{"formula": "SbSe2", "sg": "C2/m", "case": "atomically thin sheet, 2 layers thick", "xc": "LDA", "ionization energy [eV]": 4.90}
{"formula": "clinopyroxene CaZnGe2O6(001) slab", "case": "5.2 Å slab", "xc": "EV93", "ionization energy [eV]": 5.88}
{"formula": "B2PSb", "sg": "R3m", "case": "(11-20) surface, 6.9 Å film", "xc": "PBEsol", "ionization energy [eV]": 5.08}
{"formula": "Zn5S2SeTe2(010) slab", "sg": "Cm", "case": "4.0 Å slab", "xc": "HSE12", "ionization energy [eV]": 6.56}
{"formula": "MgPb2I6", "sg": "C2/m", "case": "sheet, 3 layers", "xc": "HISS+SOC", "ionization energy [eV]": 6.67}
{"formula": "FrPbSb(110) slab", "sg": "C2/m", "case": "8.6 Å slab", "xc": "r²SCAN", "ionization energy [eV]": 3.60}
{"formula": "SnZnSSe", "case": "Br_{Se} defect in a sheet, 25% Br substitution", "xc": "r²SCAN+rVV10", "remark": "doubtful", "ionization energy [eV]": 5.18}
{"formula": "Al2AsSb", "sg": "P3m1", "case": "(11-20) surface, 4.2 Å film", "xc": "vdW-DF3-opt1", "ionization energy [eV]": 5.60}